{"compound": "AsS2", "space_group": "C2/m", "method": "r2SCAN+rVV10", "As 4s electron count per atom (filled states)": 1.9, "mean energy of the filled arsenic 4s states measured from the valence band edge [eV]": -10.33, "As 4p electron count per atom (filled states)": 2.6, "S 3p electron count per atom (filled states)": 4.3, "mean energy of the filled sulfur 3p states measured from the valence band edge [eV]": -3.50}
{"compound": "In(SeO3)Cl", "space_group": "Pbca, #61", "method": "r2SCAN+rVV10", "first-neighbor distance r(Se–O) [Å]": 1.69, "first-neighbor distance r(In–O) [Å]": 2.12, "first-neighbor distance r(In–Cl) [Å]": 2.54}
{"compound": "lutetium scandium oxide (LuScO3)", "space_group": "Pnma, #62", "method": "GW (G₀W₀@r2SCAN)", "calculated Eg^dir [eV]": 7.36, "quasiparticle residue at the top of the valence band": 0.78, "quasi-particle pole strength at the conduction band bottom": 0.80, "calculated band gap including spin-orbit coupling [eV]": 7.14, "calculated minimum vertical band gap in the presence of SOC [eV]": 7.32}
{"compound": "ScGa2AlS6", "space_group": "C2/c", "method": "r2SCAN", "ΔHf [eV/atom]": -1.22}